According to hybrid DFT (HSE06), KCeCoF6 (P-31c) has a calculated least direct gap of 4.39 eV.